compound & method & remark & result \\
\hline
Re adatom on suspended graphene with a V4 vacancy (a C atom plus its three nearest neighbours) & HSE06+rVV10 on r2SCAN+rVV10 geometries & the same calculation in r2SCAN+rVV10 missed its lab check; a second code binds it more weakly & adsorption energy at the most stable site, relative to the isolated atom (positive = bound) 6.37 eV \\
one Cr atom on free-standing graphene with a divacancy whose 4 rim atoms are each terminated by one H & HSE06+rVV10 on r2SCAN+rVV10 geometries & the same calculation in r2SCAN+rVV10 missed its lab check; a lower state that displaces an atom of the sheet isn't counted & adsorption energy at the most stable site, relative to the isolated atom (positive = bound) 0.29 eV; energy at the most stable site relative to an adatom on the pristine sheet -0.04 eV \\